Computed values

Holes in Zn3BeS4 in R3m was studied in HSE06 with spin–orbit coupling, where its Seebeck coefficient at 600 K and a carrier concentration of 1e+18 cm⁻³ equals 630 uV/K, its Seebeck coefficient at 600 K and a carrier concentration of 1e+19 cm⁻³ equals 433 uV/K, its Seebeck coefficient at 600 K and a carrier concentration of 1e+20 cm⁻³ equals 242 uV/K and its Seebeck coefficient at 600 K and a carrier concentration of 1e+21 cm⁻³ equals 99 uV/K.
Conduction electrons in KAsF₆ in R3̄ was studied in r2SCAN with spin–orbit coupling, where its Seebeck coefficient at 600 K and a carrier concentration of 1e+18 cm⁻³ equals -571 uV/K, its Seebeck coefficient at 600 K and a carrier concentration of 1e+19 cm⁻³ equals -374 uV/K, its Seebeck coefficient at 600 K and a carrier concentration of 1e+20 cm⁻³ equals -187 uV/K and its Seebeck coefficient at 600 K and a carrier concentration of 1e+21 cm⁻³ equals -56 uV/K.
Electrons in Li2CuAs in P63/mmc was studied in HSE06 with spin–orbit coupling, where its Seebeck coefficient at 600 K and a carrier concentration of 1e+18 cm⁻³ equals 42 uV/K, its Seebeck coefficient at 600 K and a carrier concentration of 1e+19 cm⁻³ equals 41 uV/K, its Seebeck coefficient at 600 K and a carrier concentration of 1e+20 cm⁻³ equals 28 uV/K and its Seebeck coefficient at 600 K and a carrier concentration of 1e+21 cm⁻³ equals -24 uV/K.
Conduction electrons in AsPO₄ in Pnma was studied in HSE06 with spin–orbit coupling, where its Seebeck coefficient at 600 K and a carrier concentration of 1e+18 cm⁻³ equals -720 uV/K, its Seebeck coefficient at 600 K and a carrier concentration of 1e+19 cm⁻³ equals -522 uV/K, its Seebeck coefficient at 600 K and a carrier concentration of 1e+20 cm⁻³ equals -325 uV/K and its Seebeck coefficient at 600 K and a carrier concentration of 1e+21 cm⁻³ equals -137 uV/K.